According to HSEsol, MnSO4 (Cmcm) (antiferromagnetic order between adjacent (001) planes) has a calculated band gap of 5.89 eV.
At the PBEsol level, InCu7O4 (C2/m) (remark: doubtful: the gap is so narrow that the bands may be inverted) shows a hole mass (harmonic mean over directions) of 1.387 m_e.
According to PBE, ZnGeN2 (R3m) has a lowest optical phonon at the zone centre (negative if imaginary) of 119.5 cm⁻¹.
At the PBE level, Si3C2Sn (I-4m2) (external pressure of 10 GPa) shows a density of states within about 0.2 eV of the Fermi level of 0.274 states/eV per atom.
At the LDA level, InGa2P3 (P3m1) shows a formation energy of -0.32 eV per atom.
According to PBEsol, ZrZn2Al (P4/mmm) (keeping the ZrZn2Ga lattice) has an elastic constant C13 of 70.52 GPa, an elastic constant C33 of 192.0 GPa, an elastic constant C44 of 84.80 GPa, a Poisson's ratio (Hill average) of 0.230, a longitudinal speed of sound in a polycrystal of 5.827 km/s and a transverse speed of sound in a polycrystal of 3.451 km/s.
At the PET-OMat-S+D3(BJ) (machine-learned potential) level, Ca3MnO4 (C2/m) (+1% biaxial strain in the (010) plane) shows an energy relative to the unstrained cell of 1.820 meV/atom and a mean in-plane stress, positive in tension of 2.207 GPa.
At the r²SCAN level, Tc2Al (I4/mmm) (under uniaxial strain of -2.25% in the [001] direction, other dimensions fixed) shows a lowest optical phonon at the zone centre (negative if imaginary) of 280.9 cm⁻¹.